- NaLiBe2As2 in P-3m1, (11-20) surface, 5.7 Å film: HSE06 calculated energy band gap 1.84 eV
- CaBiBS₄ in C2/m, ultrathin sheet, 1L nanosheet: HSE06+D3 calculated energy band gap 3.23 eV
- BaCuO2 in P3121, (10-10) surface, 11.4 Å film: r2SCAN+rVV10 calculated energy band gap 0.00 eV
- Ga3AlSeTe5 in Cm, (010) surface, 6.2 Å film: r2SCAN calculated energy band gap 1.39 eV
- Ta₄W(100) in I4/m, slab thickness = 10.9 Å: HSE06 calculated energy band gap 0.00 eV
- FeNi₅(010) in Cmmm, slab thickness = 5.2 Å: HSE06 calculated energy band gap 0.00 eV
- VIrGa(101̄0) in P6̄2m, slab thickness = 12.4 Å: HSE06 calculated energy band gap 0.00 eV
- Pd₂AgCuIn(112̄0) in R3m, slab thickness = 8.7 Å: HSE06 calculated energy band gap 0.00 eV
- Pd₂Ni₆N, slab cut parallel to the (111) plane, thickness: approx. 8 Å, indexing: ordered cell, substitution: Cu for outermost Ni: rVV10 calculated energy band gap 0.00 eV
- Sc₆Sb₃AsSe₂(010) in C2/m, slab thickness = 11.8 Å: HSE06 calculated energy band gap 0.00 eV
- SrRhO₆At(112̄0) in P312, slab thickness = 5.4 Å: PBEsol calculated energy band gap 0.60 eV
- Cr₂Rh₂C(101̄1) in R3̄m, slab thickness = 7.0 Å: r2SCAN (remark: doubtful) calculated energy band gap 0.00 eV
- TaRu2Ge in I4/mmm, (100) surface, 10.3 Å film: HSE06 calculated energy band gap 0.00 eV
- Mg2PtAl in P63/mmc, (11-20) surface, 10.9 Å film: HSE06 calculated energy band gap 0.00 eV
- TaNbPd(100) in P4/nmm, slab thickness = 8.2 Å: WC calculated energy band gap 0.00 eV
- TiAg₂F₈ in P3̄m1: HSE12s calculated energy band gap 0.00 eV
- Zr₄SnC₂Se(112̄0) in P6̄m2, slab thickness = 6.8 Å: HSE06 calculated energy band gap 0.00 eV
- LuH₂O₂Cl in P2₁/m: optB88-vdW calculated energy band gap 4.80 eV
- Co₄Zn(110) in I4/m, slab thickness = 7.8 Å: r2SCAN calculated energy band gap 0.00 eV
- Ti2GaN in P63/mmc, (10-10) surface, 10.3 Å film: HSE06 calculated energy band gap 0.00 eV
- Ta₁₀Nb₂Ru₃ in Cm: HISS calculated energy band gap 0.00 eV
- BaMg in P4/mmm: rev-vdW-DF2 calculated energy band gap 0.00 eV
- Ba₂SnBi₂(001) in Immm, slab thickness = 5.1 Å: PBEsol calculated energy band gap 0.00 eV
- KNa4I5 in Immm, (100) surface, 9.2 Å film: WC calculated energy band gap 3.29 eV
- Ba5CaMg4 in P4/mmm, (101) surface, 16.7 Å film: r2SCAN+SOC calculated energy band gap 0.00 eV
- Cs2ThI6, (111) film, about 14 Å thick (on the ordered crystal's own axes), with Cl for the outermost I: HSE06 calculated energy band gap 4.50 eV
- TiTa₂Nb₂(110) in C2/m, slab thickness = 4.3 Å: HISS calculated energy band gap 0.00 eV
- PbGe2F6 in C2/m, (010) surface, 13.9 Å film: LDA calculated energy band gap 3.28 eV
- Mg₂Y₂Cu in Ibam: HSE06 calculated energy band gap 0.00 eV
- TiSiC₂(112̄0) in R3m, slab thickness = 4.8 Å: PBEsol calculated energy band gap 0.00 eV
- WC-type ZrSe(112̄0), slab thickness = 5.3 Å: HSE06 calculated energy band gap 0.00 eV
- CaAuAs(112̄0) in P6₃mc, slab thickness = 6.6 Å: HISS calculated energy band gap 2.07 eV